Calculated properties

Q: What does GGA-PBEsol give for a (111)-oriented Cu3Au-type Pd₃Pu surface (4.7 Å film)?
A: The work function φ is 4.04 eV.

Q: What does BEEF-vdW give for a (101̄1) slab of molybdenum sesquioxide (Mo₂O₃) (about 10 Å thick)?
A: The N(E) within ~0.2 eV of EF is 0.356 states/eV per atom.

Task: estimate the GGA-PBEsol result for Cu3AgGe2S6 (space group P1).
Answer: E_f -0.32 eV per atom

Task: estimate the HSEsol result for the (100) surface of Co2Pt (space group C2/m) (11.6 Å film).
Answer: work function φ 4.61 eV

Q: What does AM05 give for Ga substituting for Si (Ga_Si) (site 5 of 5) in W₃Si₅C₈ (space group Cm, No. 8) (1 in 10)?
A: The N(E) within ~0.4 eV of EF is 0.211 states/eV per atom.

Q: What does WC give for the (001) surface of scheelite-type CaMoO4 (space group I41/a) (8.5 Å film)?
A: The VBM depth below vacuum is 7.39 eV.

Task: estimate the MACE-MPA-0 (machine-learned potential) result for Sc2TiB6 (space group P6/mmm).
Answer: E_f -0.92 eV per atom

Task: estimate the GGA-PBEsol result for SnMgCs₂Te₄ (space group I4̄2m, No. 121).
Answer: static dielectric constant 9.5

Task: estimate the vdW-DF2 result for Ga substituting for In (Ga_In) in In₂Pt₈P (space group Cmmm, No. 65) (1 in 6).
Answer: N(E) within ~0.4 eV of EF 0.467 states/eV per atom

Task: estimate the HSEsol result for InZn₂Au₂ (space group I4/mmm, No. 139).
Answer: N(E) within ~0.4 eV of EF 0.278 states/eV per atom

Q: What does rVV10 give for NbSiSe (space group P4/nmm, No. 129)?
A: The c33 is 55.98 GPa, the c44 is 11.46 GPa and the isotropic Poisson ratio (VRH) is 0.265.

Q: What does GGA-PBEsol give for Ge substituting for Al (Ge_Al) in Al₂Ir₃Mn (space group P3̄m1, No. 164) (1 in 12)?
A: The substitutional energy is 1.56 eV.

Task: estimate the HSE result for N substituting for O (site 2 of 6) in SrLa3Ti4O12 (space group Pmm2) (1 in 24).
Answer: substitutional energy 2.11 eV

Task: estimate the r²SCAN result for Hf substituting for Ti (Hf_Ti) in PdTiZr (space group I4mm, No. 107) (1 in 9).
Answer: substitutional energy -0.12 eV

Task: estimate the PET-OMat-S (machine-learned potential) result for ordered LiMg₀.₅Cd₁.₅ScTe₄ (space group C2, No. 5).
Answer: Voigt–Reuss–Hill shear modulus 6.98 GPa, Young's modulus (Voigt–Reuss–Hill average) 19.34 GPa, Γ-point frequency of the computational cell's topmost phonon branch 280.8 cm-1, mixing energy relative to LiCd₂ScTe₄ and LiMg₂ScTe₄ in the I4̄2m structure 0.227 meV per atom, isotropic Poisson ratio (VRH) 0.386 and polycrystalline longitudinal sound velocity 2.919 km/s

Task: estimate the r²SCAN result for a neutral F interstitial in CaNbSi2O7 (space group C2) (33-atom cell).
Answer: maximum change in position of a host atom 0.770 Å

Q: What does SevenNet-l3i5 (machine-learned potential) give for a (110)-oriented Pt₂CoGe₄ surface (space group C2/m, No. 12) (9.5 Å film)?
A: The surface energy γ is 0.84 J m-2.

Task: estimate the r2SCAN+D4 result for a (111)-oriented antifluorite potassium polonide surface (9.6 Å film).
Answer: electron affinity 1.50 eV

Q: What does DFT-LDA give for In substituting for Al (In_Al) (next to 12 Al) in Al₅Cu₂ (space group R3̄m, No. 166) (1 in 35) (remark: doubtful: it includes the strain energy of another functional's geometry)?
A: The substitutional energy is 0.80 eV.

Q: What does PBEsol+DMFT give for Ge substituting for Si (Ge_Si) in Ni₇Si (space group Fm3̄m, No. 225) (1 in 4)?
A: The largest paramagnetic-state d-shell local moment at long times is 0.263 μB and the largest instantaneous d-shell magnetic moment is 1.044 μB.

Q: What does vdW-DF2 give for Ir₂UGe₂ (space group P4/nmm, No. 129) (remark: not the ground state)?
A: The net spin moment is 0.46 μB/atom.

Task: estimate the GGA-PBEsol result for a (112̄0)-oriented Cu₄NiCo surface (space group P3m1, No. 156) (6.2 Å film).
Answer: net spin moment 0.40 μB/atom

Q: What does DD-r2SCANH give for the neutral Bi vacancy (V_Bi) (8-fold site) in Bi₂Ba₅O₂ (space group P4/mmm, No. 123) (36-atom cell) (remark: doubtful)?
A: The total spin moment ms of the cell is 1 μB.

Task: estimate the HISS result for the (11-20) surface of hexagonal perovskite RbCoCl3 (space group P63/mmc) (10.4 Å film).
Answer: maximum site-projected spin moment 2.747 μB

Task: estimate the GGA-PBEsol result for CrV₂Ti (space group P4/mmm, No. 123).
Answer: softest optical mode frequency at q = 0 (negative if unstable) 102.4 cm-1

Q: What does GGA-PBEsol give for the neutral N vacancy (V_N) (site 5 of 5) in Al₃B₂N₅ (space group R3m, No. 160) (40-atom cell) (remark: doubtful: the moment doesn't fit the electron count, so bands are partly filled on this k-mesh)?
A: The calculated largest eigenvalue gap in the neighborhood of the Fermi level is 2.155 eV and the calculated highest occupied to lowest unoccupied eigenvalue gap is 0.000 eV.

Q: What does DFT-LDA give for N substituting for C (N_C) (next to 2 Ge and 2 Sn) in ordered Sn₀.₅Ge₂.₅C (space group Cm, No. 8) (1 in 8)?
A: The N(E) within ~0.4 eV of EF is 0.138 states/eV per atom.

Task: estimate the vdW-DF3-opt1 result for ZnPd₃O₆ (space group Cmmm, No. 65).
Answer: calculated highest occupied to lowest unoccupied eigenvalue gap 0.110 eV

Q: What does r²SCAN give for a (010)-oriented Zn₅Pt₆Zr surface (space group Cmmm, No. 65) (6.0 Å film)?
A: The work function φ is 4.72 eV.

Q: What does optPBE-vdW give for GaMo₃B₃ (space group Imm2, No. 44)?
A: The calculated VBM–CBM gap is 0.00 eV.

Task: estimate the BEEF-vdW result for a (110)-oriented AuScBaTe₃ surface (space group Cmcm, No. 63) (8.3 Å film) (remark: doubtful: it includes the strain energy of another functional's geometry).
Answer: surface energy γ 0.37 J m-2

Task: estimate the HSE result for Au substituting for Pd in WPd12 (space group Im-3) (1 in 24).
Answer: substitutional energy -0.04 eV